Calculated properties

With SevenNet-l3i5 (machine-learned potential), we obtain for Ti4C3N in Pm-3m, cubic a bulk modulus B of 248 GPa. With SevenNet-l3i5 (machine-learned potential), we obtain for MnFe2Sn in Fm-3m (remark: not the ground state) a formation energy from the elements of 0.07 eV per atom. Calculations on CdZn3Se3Te in Cm, monoclinic ([001] axis strained uniaxially by +3%) with PBEsol yield a minimum optical phonon frequency ω_min at the Γ point (imaginary modes negative) of 29.37 cm⁻¹. Calculations on Nb2TiC3 in Immm, orthorhombic with HSE06 yield a minimum optical phonon frequency ω_min at the Γ point (imaginary modes negative) of 188.6 cm⁻¹. Calculations on Rb2MgI2Cl2 in I4/mmm, tetragonal with PBEsol yield an effective mass of electrons of 0.36 m₀. With HSE06, we obtain for SnSi3CGe3 in Pmm2 an effective mass of electrons of 0.27 m₀. Calculations on RbBiTe2 in R-3m, rhombohedral with B3LYP yield a computed band-gap energy of 2.04 eV. Calculations on TaNiTi2 in P4/mmm, tetragonal with HSE06 yield a bulk modulus B of 169 GPa. Calculations on BiAgSeS in P3m1, trigonal with HSE06 (remark: without LO-TO splitting) yield a highest phonon wavenumber at q = 0 (without LO–TO splitting) of 288 cm⁻¹. Calculations on ZrTaFe2 in P4/mmm, tetragonal (lattice fixed to that of ZrTaRu2) with LDA (VWN) yield a magnetization M of 0.27 Bohr magnetons per atom. With PBEsol, we obtain for Y4ScAlN6 in C2/m a bulk modulus B of 179 GPa. With PBEsol, we obtain for SrBi2Sc2O7 in R32, rhombohedral an atomic volume of 18.5 Å³ per atom. Calculations on Al4B2As3Sb3 in P3m1, trigonal with sX-LDA yield a computed band-gap energy of 0.00 eV. Calculations on V2Al3Zn3 in C222, orthorhombic with r2SCAN yield a DOS within ~0.4 eV of E_F of 0.382 states/eV per atom, a spin polarisation near the Fermi level of -76.47 % and a largest single-site spin moment (m_max) of 1.610 μB. With SevenNet-l3i5 (machine-learned potential), we obtain for CoAl2 in Fm-3m, cubic a G_Hill of 30.53 GPa, a VRH Young's modulus of 83.46 GPa, an elastic modulus C11 of 143.4 GPa, an elastic modulus C12 of 84.90 GPa, an elastic modulus C44 of 31.40 GPa and a polycrystalline Poisson's ratio ν (Hill average) of 0.367. With r2SCAN, we obtain for cobalt digermanide in Pnnm, orthorhombic a DOS within ~0.2 eV of E_F of 0.420 states/eV per atom. With r²SCAN+D3(BJ)+SOC, we obtain for HfTiSe4 in P2/m an atomic volume of 23.5 Å³ per atom. Calculations on HfSn2GeO8 in C2/m with PET-OMAD-S (machine-learned potential) yield a G_Hill of 98.59 GPa, a VRH Young's modulus of 254.3 GPa, a polycrystalline Poisson's ratio ν (Hill average) of 0.290, a v_L (polycrystal) of 6.698 km s⁻¹, a polycrystalline shear wave velocity of 3.644 km s⁻¹ and a θ_D^el of 536.3 K. With HSE06, we obtain for Li6S2Se in I4/mmm, tetragonal a computed band-gap energy of 4.07 eV. With HSE06, we obtain for Co9NiIr2 in P-62m (remark: doubtful: the run may have ended in a false, metastable or unconverged electronic or spin state) a formation energy from the elements of -0.09 eV per atom. With r2SCAN, we obtain for Cs2Nb2TeSSe4 in P1, triclinic a formation energy from the elements of -1.06 eV per atom. Calculations on zinc-blende ZnSe in F-43m (+3% uniaxial strain along [001]) with PBE0-1/3 yield a computed band-gap energy of 3.58 eV. In the lab, ZnSe (F-43m) shows a band gap of 2.7 eV (p-type). With PBEsol, we obtain for TiCuZnAl in Pmmm, orthorhombic a minimum optical phonon frequency ω_min at the Γ point (imaginary modes negative) of 135.7 cm⁻¹. Calculations on LaAl3C3 in P6_3/mmc, hexagonal with r2SCAN yield an atomic volume of 13.4 Å³ per atom.